crystal & system & functional & remark & result \\
\hline
Co adatom on free-standing 1H-MoSe$_2$ monolayer with a Mo monovacancy & relaxed adsorption geometry & r2SCAN+rVV10 & this method missed its lab check & distance from the sheet's mid-plane 0.06 Å \\
one Ti atom on free-standing monolayer 1H-MoSe2 with two neighbouring empty Se columns & at its deepest site & r2SCAN+rVV10 & - & distance from the sheet's mid-plane 1.64 Å; Bader charge of Ti 1.27 e; Hirshfeld moment of Ti 0.81 μB; net spin moment 2 μB; shortest Ti-Mo distance 2.50 Å; shortest Ti-Se distance 2.51 Å \\
one Pt atom on free-standing pristine monolayer h-BN, at 4% biaxial tension & at the transition state for passing through & r2SCAN+rVV10 & - & distance from the sheet's mid-plane 1.39 Å; Bader charge of Pt -0.15 e; Hirshfeld moment of Pt 0.00 μB; net spin moment 0 μB; shortest Pt-N distance 1.99 Å; shortest Pt-B distance 2.02 Å \\
single V atom on free-standing ML 1H-WSe$_2$ with one empty Se column & relaxed adsorption geometry & r2SCAN+rVV10 & this method missed its lab check & distance from the sheet's mid-plane 1.87 Å \\
isolated Mg atom on suspended single-layer h-BN with a V_B defect whose 3 nearest-neighbour atoms are replaced by O & at the highest point of the minimum-energy path through the sheet & r2SCAN+rVV10 & - & distance from the sheet's mid-plane 1.01 Å; Bader charge of Mg 1.62 e; Hirshfeld moment of Mg 0.15 μB; net spin moment 0 μB; shortest Mg-O distance 1.84 Å; deformation energy of the sheet 5.71 eV \\
one sulfur atom on suspended defect-free monolayer 1H-WS$_2$ & saddle-point configuration for penetration & r2SCAN+rVV10 & bonds of the sheet break open; the guest pulls one of the sheet's atoms from its place; changing places with one of the sheet's atoms may be far easier; changing places with one of the sheet's atoms is probably far easier & distance from the sheet's mid-plane 0.00 Å; Bader charge of S -0.55 e; magnetic moment in the PAW sphere of S 0.00 μB; shortest distance from the guest S to the sheet's S 2.22 Å; shortest distance from the guest S to the sheet's W 2.23 Å; largest displacement of an atom of the sheet 0.76 Å \\
Zr adatom on porous free-standing graphene lacking one six-atom ring, the 6 dangling-bond edge atoms each capped by one H & relaxed adsorption geometry & r2SCAN+rVV10 & this method missed its lab check & distance from the sheet's mid-plane 1.80 Å \\
one Rh atom on free-standing monolayer 1H-TaS2 with two S vacancies, one in each face and as close as they can be & at the transition state for passing through & rev-vdW-DF2 & - & distance from the sheet's mid-plane 0.00 Å; Bader charge of Rh -0.85 e; Hirshfeld moment of Rh 0.00 μB; net spin moment 0 μB; shortest Rh-Ta distance 2.38 Å; deformation energy of the sheet 0.89 eV \\
single Pt atom adsorbed on a free-standing 1H-MoS$_2$ monolayer containing one substitutional Re at one Mo site & at the highest point of the minimum-energy path through the sheet & r2SCAN+rVV10 & the top is a crossing of two electronic states & distance from the sheet's mid-plane 0.15 Å; Bader charge of Pt 0.01 e; Hirshfeld moment of Pt 0.13 μB; net spin moment 1 μB; shortest Pt-S distance 2.26 Å; shortest Pt-Re distance 2.46 Å \\
one Ar atom on free-standing graphene with a 21.8° tilt boundary of pentagons and heptagons & physically adsorbed & r2SCAN+rVV10 & - & distance from the sheet's mid-plane 3.29 Å; lateral distance from the defect's centre 0.12 Å; Bader charge of Ar 0.00 e; shortest distance from the guest Ar to the sheet's C 3.58 Å; largest displacement of an atom of the sheet 0.04 Å; net spin moment 0.00 μB \\
one Mn atom on suspended single-layer 1H-TaS$_2$ with two vertically aligned S vacancies, one per face & at the highest point of the minimum-energy path through the sheet & rev-vdW-DF2 & - & distance from the sheet's mid-plane 0.19 Å; Bader charge of Mn 0.21 e; Hirshfeld moment of Mn 2.03 μB; net spin moment 2.28 μB; shortest Mn-Ta distance 2.39 Å; shortest Mn-S distance 2.41 Å \\
Cs adatom on free-standing graphene with a hexavacancy (one six-membered ring missing) whose 6 rim atoms are replaced by O & at the highest point of the minimum-energy path through the sheet & r2SCAN+rVV10 & - & distance from the sheet's mid-plane 0.00 Å; Bader charge of Cs 0.92 e; shortest Cs-O distance 2.84 Å; deformation energy of the sheet 0.10 eV \\